First-principles data

SnGeSi8C10 (P1) was studied in WC (remark: doubtful), where its hole effective mass (harmonic mean over directions) equals 0.513 m₀.

Within PBE+D3(BJ), an isolated sheet of monoclinic In₄TeSeS₂ (Cm) (1 monolayer) is found to have a hole effective mass (harmonic mean over directions) of 0.266 m₀.

PbGe3Te4 (Cm) was studied in r2SCAN, where its hole effective mass (harmonic mean over directions) equals 0.241 m₀.

Within r2SCAN, orthorhombic hafnium germanate (Cmmm) is found to have a hole effective mass (harmonic mean over directions) of 1.710 m₀, a modulus of rigidity (Hill average) of 123.2 GPa, a Young's modulus E in the Hill approximation of 315.2 GPa, a Poisson's ratio (Voigt–Reuss–Hill average) of 0.279 and a polycrystalline longitudinal sound velocity of 7.106 km s⁻¹.

Within PBE+D3(BJ), monoclinic InTeI (P2₁/c) is found to have a hole effective mass (harmonic mean over directions) of 0.581 m₀.

Within PBEsol, Cd2Zn2Se3S (Fmm2) is found to have a hole effective mass (harmonic mean over directions) of 0.202 m₀, a modulus of rigidity (Hill average) of 21.50 GPa, a Young's modulus E in the Hill approximation of 57.69 GPa, a maximum zone-centre vibrational frequency of the computational cell of 281.6 cm⁻¹ and an energy of mixing ΔE_mix (reference states: CdZnS₂ and CdZnSe₂, both in space group P4̄m2) of 3.475 meV/atom.

Bi3SbTe6 (Pm) was studied in rev-vdW-DF2 (remark: doubtful: the gap is so narrow that the bands may be inverted), where its hole effective mass (harmonic mean over directions) equals 0.069 m₀.

Ge2SSe (P21/m) was studied in WC, where its hole effective mass (harmonic mean over directions) equals 0.467 m₀.

Within PBEsol, orthorhombic K₂SeS₂ (Cmc2₁) is found to have a hole effective mass (harmonic mean over directions) of 1.315 m₀, a modulus of rigidity (Hill average) of 12.75 GPa, a Young's modulus E in the Hill approximation of 31.58 GPa, a maximum zone-centre vibrational frequency of the computational cell of 356.8 cm⁻¹, an energy of mixing ΔE_mix (reference states: K₂S₃ and K₂Se₃, both in space group Cmc21) of -5.716 meV/atom and a Poisson's ratio (Voigt–Reuss–Hill average) of 0.239.

Within r2SCAN+D3(BJ), ZrSn3S8 (C2/m) is found to have a hole effective mass (harmonic mean over directions) of 0.741 m₀.

Within LDA, monoclinic BeAlGaO₄ (P2₁/m) is found to have a hole effective mass (harmonic mean over directions) of 2.563 m₀ and an energy of mixing ΔE_mix (reference states: BeGa₂O₄ and BeAl₂O₄, both in space group P21/m) of 8.263 meV/atom.

Ge4TeSe3 (R3m) was studied in PBEsol (remark: doubtful: the gap is so narrow that the bands may be inverted), where its hole effective mass (harmonic mean over directions) equals 0.250 m₀.